Those unreacted O-H bonds that were held in place (4 per cell) around the step Ge-O-H* + Hf(NMe2)4 → Ge-O-Hf(NMe2)3* + HNMe2 (earlier: GeCl4 binds at O-H and loses Cl as HCl, then H2O replaces the grafted group's Cl with OH, releasing HCl (three times)) on (101) surface of α-cristobalite SiO2 with 4.9 Q³ silanols/nm² (cell area 1.6 nm²) was studied in finite-field PBEsol (remark: not checked against measurements; the product may have lower forms; each bond is taken as a local mode), where its integrated molar absorption coefficient summed over their IR stretching bands (after the step, field normal to the surface) equals 20 km/mol.
Those unreacted O-H bonds that were held in place (3 per cell) around the step O-H* + MoO2Cl2 → O-MoO2Cl* + HCl on amorphous InGaZnO4 with 6.9 OH per nm² (1.2 nm² cell) was studied in finite-field PBEsol (remark: not checked against measurements; one small patch, and a learned potential made the glass; each bond is taken as a local mode), where its total IR int. of their str. modes (before step, out-of-plane E-field) equals 51 km/mol.